Computed values

1. Mo2CuNiAl8 (P4/mmm): WC (remark: doubtful: it includes the strain energy of another functional's geometry) alloy formation enthalpy from the I4/mmm parent compounds MoCuAl4 and MoNiAl4 -14.86 meV per atom